Computed values

rhombohedral Sc₂SiTe (space group R3̄m), under biaxial strain of +2% in the (101̄0) plane, other dimensions fixed by hybrid DFT (HSE06) → mean density of states in a window of roughly ±0.2 eV centred on E_F 0.109 states/eV per atom, energy relative to the unstrained structure 9.542 meV atom⁻¹, average in-plane stress (σ_xx + σ_yy)/2 (tensile > 0) 3.186 GPa
orthorhombic Ba₂Au₃Pb (space group Pmm2), lattice fixed to that of Ba₂Au₃Ge by hybrid DFT (HSE06) → mean density of states in a window of roughly ±0.2 eV centred on E_F 0.406 states/eV per atom
MgCd5 (space group P-62m) by hybrid DFT (HSE06) → mean density of states in a window of roughly ±0.2 eV centred on E_F 0.258 states/eV per atom
tetragonal BaNiSn₂Ge (space group I4mm) by WC → mean density of states in a window of roughly ±0.2 eV centred on E_F 0.337 states/eV per atom